Computed values

Calculations on Cu2Sb-type MnAlGe in P4/nmm (+2% biaxial strain in the (110) plane) with hybrid DFT (HSE06) yield a N(E) within ~0.2 eV of E_F of 0.255 states/eV per atom, a spin polarization P close to the Fermi level of -4.34 % and a maximum spin magnetic moment on a single atom of 3.915 μ_B. In the lab, unstrained MnAlGe (Cu2Sb type, P4/nmm) shows an ordered moment of 1.7 μB (for Mn, M(I) site).
With r2SCAN+SOC, we obtain for ScTiIr in No. 189 a N(E) within ~0.2 eV of E_F of 1.044 states/eV per atom.
Calculations on NbIr2Cu in No. 139 with hybrid DFT (HSE06) yield a N(E) within ~0.2 eV of E_F of 0.374 states/eV per atom and an average Fermi velocity of 7.003 10⁵ m/s.
Calculations on Pt2AgGa2 in No. 164 with DFT (LDA) yield a N(E) within ~0.2 eV of E_F of 0.332 states/eV per atom.
With DFT (r2SCAN), we obtain for Pt3Au2Cu in P-3m1 (-1.5% uniaxial strain along [1-100]) a N(E) within ~0.2 eV of E_F of 0.482 states/eV per atom, an E_strained − E_unstrained of 2.442 meV/atom and a uniaxial normal stress (compression negative) of -3.413 GPa.
Calculations on MoPt2 in No. 71 ((100) in-plane biaxial strain of +1.6%, no out-of-plane cell relaxation) with DFT-PBEsol yield a N(E) within ~0.2 eV of E_F of 0.639 states/eV per atom, an average Fermi velocity of 5.127 10⁵ m/s, an E_strained − E_unstrained of 16.55 meV/atom and a ⟨σ_∥⟩ (tension positive) of 10.62 GPa.
With BLYP, we obtain for MoReSi in P-62m a N(E) within ~0.2 eV of E_F of 0.515 states/eV per atom.
Calculations on TiMo2SiC4 in No. 156 with BLYP yield a N(E) within ~0.2 eV of E_F of 0.385 states/eV per atom.
Calculations on Sr4ZnIn in No. 123 with mBEEF yield a N(E) within ~0.2 eV of E_F of 0.790 states/eV per atom.
With HISS+SOC, we obtain for Ru2PtAl3 in No. 65 a N(E) within ~0.2 eV of E_F of 0.151 states/eV per atom.
With hybrid DFT (HSE06), we obtain for HfTa in No. 227 a N(E) within ~0.2 eV of E_F of 1.277 states/eV per atom and an average Fermi velocity of 4.142 10⁵ m/s.
With DFT-PBEsol, we obtain for A15 Nb3Ga in No. 223 a N(E) within ~0.2 eV of E_F of 1.501 states/eV per atom.
Calculations on WC-type ZrS in No. 187 (-1% (10-10) biaxial strain) with r2SCAN+SOC yield a N(E) within ~0.2 eV of E_F of 0.085 states/eV per atom, an E_strained − E_unstrained of 3.164 meV/atom and a ⟨σ_∥⟩ (tension positive) of -2.884 GPa.
Calculations on CsCo2P2 in No. 139 ([001] axis strained by +1.6%, remaining dimensions unchanged) with GAM yield a N(E) within ~0.2 eV of E_F of 0.652 states/eV per atom, an E_strained − E_unstrained of 0.986 meV/atom and a uniaxial normal stress (compression negative) of 1.148 GPa.
With DFT-PBEsol, we obtain for SrCd5 in No. 191 a N(E) within ~0.2 eV of E_F of 0.407 states/eV per atom.
With MS2, we obtain for Al5Ga in No. 65 (cell parameters taken from Al5Si) a N(E) within ~0.2 eV of E_F of 0.374 states/eV per atom.